Calculated properties

formula  system  method  remark  result
silicon (100) surface in the 2×1 reconstruction with one bromine atom at each end of every dimer  etch step (*Si)2(*SiBr)SiBr + NH3(g) → (*Si)2(*SiBr)Si(NH2) + HBr(g) (NH3 replacing Br), 1.18 nm² cell  r2SCAN+rVV10  -  outward dipole difference per cell, μ_final − μ_initial, between the surfaces after and before the step, with any gaseous product desorbed 0.13 e Å
Si₀.₅Ge₀.₅(100)-2×1 with one H saturating the dangling bond of each dimer atom  etch step (*Si)Si(OH)3 + H2O(g) → *SiH + Si(OH)4(g) (H2O breaking the last Si-Si back bond; once the site has reacted with 2 H2O), at the Si that starts bonded to O at 1.63, O at 1.64, O at 1.64 and Si at 2.35 Å, whose 2.35 Å bond breaks, 1.22 nm² cell  r2SCAN+rVV10  may include the relief of strain in an etched pit; one random arrangement of the alloy  outward dipole difference per cell, μ_final − μ_initial, between the surfaces after and before the step, with any gaseous product desorbed 0.06 e Å
hydroxylated α-Al₂O₃ (0001) with a bridging OH density of 15.3 nm⁻²  reaction O-H* + SiMeCl3 → O-SiMeCl2* + HCl (first ligand exchange), 1.37 nm² cell  r2SCAN+rVV10  -  shift in the cell's dipole toward the vacuum after the step and purge of any gaseous product, referenced to the pre-step surface -0.35 e Å
clean AlN(11-20)  reaction B(C2H5)3(g) → B(C2H5)2* + C2H5* (dissociative adsorption; B(C2H5)2 goes to the N atom and C2H5 to the Al atom) at two bonded surface atoms (bare Al and bare N), 1.07 nm² cell  r2SCAN+rVV10  -  outward dipole moment of the cell at the transition state relative to the unreacted surface 0.22 e Å; change in the cell's outward dipole with the products adsorbed, from the surface before the step 0.19 e Å
hydrogen-terminated germanium (110) with one Ge-H bond per top-layer atom  etch step (*Ge)(*GeH)2GeH + I(g) → (*Ge)(*GeH)2Ge• + HI(g) (I• taking H), 1.36 nm² cell  r2SCAN+rVV10  -  outward dipole difference per cell, μ_final − μ_initial, between the surfaces after and before the step, with any gaseous product desorbed -0.03 e Å